hcp Mg (space group P63/mmc)
functional: DFT (r2SCAN)
electron-phonon resistivity at 300 K: 4.1 uOhm cm
expt.: resistivity 4.5 μΩ cm (hcp, 293 K)